DFT results

According to r²SCAN+rVV10+SOC, FeGa2Si (space group P63/mmc) has a near-Fermi-level density of states (DOS, window half-width ≈ 0.2 eV) of 0.358 states/eV per atom. At the OFR2 level, TaNbV4 (space group F-43m) shows a near-Fermi-level density of states (DOS, window half-width ≈ 0.2 eV) of 1.591 states/eV per atom. According to DFT-r2SCAN, In3GaBi4 (space group I-42m) has a near-Fermi-level density of states (DOS, window half-width ≈ 0.2 eV) of 0.050 states/eV per atom. At the DFT-PBEsol level, HfTiWC2 (space group R3m) shows a near-Fermi-level density of states (DOS, window half-width ≈ 0.2 eV) of 0.331 states/eV per atom, an arithmetic mean of the Voigt and Reuss shear moduli of 138.9 GPa, a VRH Young's modulus of 349.6 GPa, a C11 of 422.7 GPa, a C12 of 121.7 GPa and a C13 of 156.1 GPa. According to HLE17, Ti6Ga2N (space group I4/mmm) has a near-Fermi-level density of states (DOS, window half-width ≈ 0.2 eV) of 1.315 states/eV per atom. At the DFT-PBEsol level, Sr2RuAlO6 (space group Fm-3m) ((001) plane strained biaxially by +1.5%, remaining dimensions unchanged) (remark: not the ground state) shows a near-Fermi-level density of states (DOS, window half-width ≈ 0.2 eV) of 0.297 states/eV per atom, a spin polarization around the Fermi energy of 12.68 %, a largest single-site spin moment (m_max) of 1.386 μ_B, a strain energy per atom of 6.157 meV per atom and an avg. in-plane stress (+ = tension) of 5.684 GPa. According to DFT-HSE06, Pd3In (space group Pm-3m) has a near-Fermi-level density of states (DOS, window half-width ≈ 0.2 eV) of 0.417 states/eV per atom and an average Fermi velocity of 6.505 10⁵ m/s. At the DFT (LDA) level, ZrAlGa2 (space group P4/mmm) (in the unit cell of ZrZnGa2) shows a near-Fermi-level density of states (DOS, window half-width ≈ 0.2 eV) of 0.446 states/eV per atom and an average Fermi velocity of 7.156 10⁵ m/s. According to PBEsol+SOC, D019 Fe3Sn (space group P63/mmc) has a near-Fermi-level density of states (DOS, window half-width ≈ 0.2 eV) of 0.649 states/eV per atom, a largest single-site spin moment (m_max) of 2.360 μ_B and a maximum absolute site-resolved orbital moment m_orb of 0.068 μ_B. Experiment gives it an ordered moment of 2.27 μB (D0_19, for Fe, 77 K). According to DFT-HSE06, Ti4RuAlC2 (space group P-6m2) has a near-Fermi-level density of states (DOS, window half-width ≈ 0.2 eV) of 0.466 states/eV per atom. At the DFT (LDA) level, Zr2Ag3 (space group P4/nmm) (biaxial ε∥ = -1%, (100) plane) shows a near-Fermi-level density of states (DOS, window half-width ≈ 0.2 eV) of 0.626 states/eV per atom. At the rev-vdW-DF2 level, HfTa4 (space group C2/m) shows a near-Fermi-level density of states (DOS, window half-width ≈ 0.2 eV) of 1.487 states/eV per atom. According to DFT-r2SCAN, Cu2AlSi2 (space group P-3m1) has a near-Fermi-level density of states (DOS, window half-width ≈ 0.2 eV) of 0.333 states/eV per atom. At the r²SCAN+SOC level, TiNb2Si6 (space group C222) shows a near-Fermi-level density of states (DOS, window half-width ≈ 0.2 eV) of 0.242 states/eV per atom. According to DFT-HSE06, VRuSi (space group I4mm) has a near-Fermi-level density of states (DOS, window half-width ≈ 0.2 eV) of 0.457 states/eV per atom and an average Fermi velocity of 4.590 10⁵ m/s. At the WC level, L21 Co2MnGa (uniaxial strain ∥ [111]: +4.5%) shows a near-Fermi-level density of states (DOS, window half-width ≈ 0.2 eV) of 0.618 states/eV per atom, an average Fermi velocity of 1.893 10⁵ m/s, a spin polarization around the Fermi energy of 67.99 % and a largest single-site spin moment (m_max) of 2.688 μ_B. As measured, unstrained Co2MnGa (L21, Fm-3m) has an ordered moment of 3 μB (for Mn). At the DFT-HSE06 level, TaPd2 (space group Immm) (-2.25% biaxial strain in the (100) plane, other dimensions held) shows a near-Fermi-level density of states (DOS, window half-width ≈ 0.2 eV) of 0.423 states/eV per atom, an average Fermi velocity of 6.128 10⁵ m/s, a strain energy per atom of 26.55 meV per atom and an avg. in-plane stress (+ = tension) of -13.04 GPa. According to DFT-HSE06, WNb2VC4 (space group Pmm2) has a near-Fermi-level density of states (DOS, window half-width ≈ 0.2 eV) of 0.523 states/eV per atom. According to LDA (VWN), MoC (space group Cmcm) (P = 4 GPa) has a near-Fermi-level density of states (DOS, window half-width ≈ 0.2 eV) of 0.495 states/eV per atom and an average Fermi velocity of 5.852 10⁵ m/s. According to DFT-r2SCAN, RhAs (space group P63/mmc) has a near-Fermi-level density of states (DOS, window half-width ≈ 0.2 eV) of 0.568 states/eV per atom and an average Fermi velocity of 6.086 10⁵ m/s. At the HISS level, Hf2VCN2 (space group Imm2) (remark: not the ground state; doubtful) shows a near-Fermi-level density of states (DOS, window half-width ≈ 0.2 eV) of 0.153 states/eV per atom. According to DFT (LDA), FeAgNi (space group I4mm) has a near-Fermi-level density of states (DOS, window half-width ≈ 0.2 eV) of 0.984 states/eV per atom, an average Fermi velocity of 3.002 10⁵ m/s, a spin polarization around the Fermi energy of -67.55 % and a largest single-site spin moment (m_max) of 2.629 μ_B. At the MS-PBEl level, FePtRhGe (space group F-43m) shows a near-Fermi-level density of states (DOS, window half-width ≈ 0.2 eV) of 0.942 states/eV per atom, an average Fermi velocity of 3.116 10⁵ m/s, a spin polarization around the Fermi energy of -27.14 % and a largest single-site spin moment (m_max) of 3.054 μ_B. According to DFT-HSE06, BaPdAlGa (space group R3m) has a near-Fermi-level density of states (DOS, window half-width ≈ 0.2 eV) of 0.634 states/eV per atom, an average Fermi velocity of 4.389 10⁵ m/s, an arithmetic mean of the Voigt and Reuss shear moduli of 22.21 GPa, a VRH Young's modulus of 58.53 GPa, a C11 of 117.1 GPa and a C12 of 55.08 GPa.